orthorhombic GeSi₂Ti₂V (Cmmm) by DFT (PBEsol) -> density of electronic states g(E) within roughly 0.2 eV on either side of the Fermi level 0.603 states/eV per atom
tetragonal Al₅Mn₂Sc (I4/mmm) by r2SCAN meta-GGA -> volume per atom 15.5 Å³ per atom
1T-PdSe₂, atomically thin sheet, 1 monolayer by BEEF-vdW -> calculated Eg^dir 1.020 eV
rhombohedral Pb₄S₂SeTe (R3̄m) by AM05 (remark: doubtful: it includes the strain energy of another functional's geometry) -> ΔHf -0.53 eV per atom